According to PBEsol, Ba₂Mn₂FeCoP₄ (C222) (at 6 GPa) has a DOS within ~0.2 eV of EF of 0.646 states/eV per atom.
According to HSE06, MgNi (P4/mmm) has a DOS within ~0.2 eV of EF of 0.216 states/eV per atom and a ⟨vF⟩ of 9.179 10⁵ m/s.
At the WC level, VFe₄Pd (F-43m) (on the lattice of NbFe4Pd) (remark: doubtful) shows a DOS within ~0.2 eV of EF of 1.060 states/eV per atom, a spin polarisation of the electronic states near the Fermi level of -19.13 % and a maximum atom-resolved spin moment of 2.134 μB.
At the r2SCAN+rVV10 level, CoNi₂Al₃ (P-3m1) shows a DOS within ~0.2 eV of EF of 0.641 states/eV per atom, a ħω_p (directional average) of 5.683 eV, an ωp (basal plane) of 5.668 eV, an ωp ∥ c of 5.712 eV, a ρ × λ (directional average) of 7.865 10⁻¹⁶ Ω m² and an ab-plane ρ × λ of 7.862 10⁻¹⁶ Ω m².
According to WC, LaCoCd₅ (P4/mmm) (on the lattice of LaCoIn5) has a DOS within ~0.2 eV of EF of 1.040 states/eV per atom, a spin polarisation of the electronic states near the Fermi level of -20.26 % and a maximum atom-resolved spin moment of 1.056 μB.
At the r2SCAN level, CoSi (Pnma) shows a DOS within ~0.2 eV of EF of 0.478 states/eV per atom.
According to HSE06, ZrGa2Si (P4/mmm) has a DOS within ~0.2 eV of EF of 0.386 states/eV per atom, a Hill shear modulus of 30.67 GPa, a Young's modulus (Voigt–Reuss–Hill average) of 84.14 GPa, an elastic stiffness coefficient c11 of 154.1 GPa, an elastic stiffness coefficient c12 of 72.17 GPa and an elastic stiffness coefficient c13 of 104.0 GPa.
At the LDA level, V₂GaC (R3m) shows a DOS within ~0.2 eV of EF of 0.536 states/eV per atom and a ⟨vF⟩ of 3.185 10⁵ m/s.